First-principles data

We ran r²SCAN on Ba6AlSnSb (space group P-6) and found that its E_form is -0.67 eV per atom.